DFT results

With DFT (r2SCAN), we obtain for Ir5 Ta1 Ti6 in Immm, No. 71 a Drude plasma frequency of 3.90 eV, a Fermi-surface rms average of vF of 4.45 ×10⁵ m/s, a λ × ρ0 of 14.8 ×10⁻¹⁶ Ω m², a minimum plasma energy ħω_p of 2.95 eV, a maximum plasma energy ħω_p of 5.27 eV and an electrical resistivity times electron mean free path (ρ·λ) for transport along the best axis of 8.18 ×10⁻¹⁶ Ω m². With DFT (r2SCAN), we obtain for Ga1 Nb1 V1 in Imma, No. 74 a Drude plasma frequency of 3.21 eV, a Fermi-surface rms average of vF of 3.06 ×10⁵ m/s, a λ × ρ0 of 15.9 ×10⁻¹⁶ Ω m², a minimum plasma energy ħω_p of 2.83 eV, a maximum plasma energy ħω_p of 3.83 eV and an electrical resistivity times electron mean free path (ρ·λ) for transport along the best axis of 11.6 ×10⁻¹⁶ Ω m². With DFT (r2SCAN), we obtain for Ga4 Ir1 Rh1 Sr2 in Amm2, No. 38 a Drude plasma frequency of 4.37 eV, a Fermi-surface rms average of vF of 5.79 ×10⁵ m/s, a λ × ρ0 of 16.2 ×10⁻¹⁶ Ω m², a minimum plasma energy ħω_p of 2.74 eV, a maximum plasma energy ħω_p of 5.29 eV and an electrical resistivity times electron mean free path (ρ·λ) for transport along the best axis of 11.7 ×10⁻¹⁶ Ω m². With DFT (r2SCAN), we obtain for Ag2 Gd1 in I4/mmm, No. 139 a Drude plasma frequency of 3.98 eV, a Fermi-surface rms average of vF of 6.15 ×10⁵ m/s, a λ × ρ0 of 20.3 ×10⁻¹⁶ Ω m², a minimum plasma energy ħω_p of 3.65 eV, a maximum plasma energy ħω_p of 4.14 eV and an electrical resistivity times electron mean free path (ρ·λ) for transport along the best axis of 19.4 ×10⁻¹⁶ Ω m². Calculations on AcPt3Zn2 in P6/mmm with DFT (r2SCAN) yield a Drude plasma frequency of 4.80 eV, a Fermi-surface rms average of vF of 7.02 ×10⁵ m/s, a λ × ρ0 of 16.1 ×10⁻¹⁶ Ω m², a minimum plasma energy ħω_p of 3.63 eV, a maximum plasma energy ħω_p of 6.54 eV and an electrical resistivity times electron mean free path (ρ·λ) for transport along the best axis of 9.88 ×10⁻¹⁶ Ω m². Calculations on Y3In in Pm-3m with DFT (r2SCAN) yield a Drude plasma frequency of 2.63 eV, a Fermi-surface rms average of vF of 3.37 ×10⁵ m/s, a λ × ρ0 of 27.2 ×10⁻¹⁶ Ω m² and a spin polarization of the current of 17 %. Calculations on Pd1 Rh1 Ti1 Zn1 in I-4m2, No. 119 with DFT (r2SCAN) yield a Drude plasma frequency of 4.45 eV, a Fermi-surface rms average of vF of 5.60 ×10⁵ m/s, a λ × ρ0 of 14.2 ×10⁻¹⁶ Ω m², a minimum plasma energy ħω_p of 2.19 eV, a maximum plasma energy ħω_p of 7.06 eV and an electrical resistivity times electron mean free path (ρ·λ) for transport along the best axis of 5.71 ×10⁻¹⁶ Ω m². Calculations on Ga1 Mn1 Ru1 V1 in P4mm, No. 99 with DFT (r2SCAN) yield a Drude plasma frequency of 3.39 eV, a Fermi-surface rms average of vF of 3.09 ×10⁵ m/s, a λ × ρ0 of 16.2 ×10⁻¹⁶ Ω m², a minimum plasma energy ħω_p of 1.15 eV, a maximum plasma energy ħω_p of 4.07 eV and an electrical resistivity times electron mean free path (ρ·λ) for transport along the best axis of 11.5 ×10⁻¹⁶ Ω m².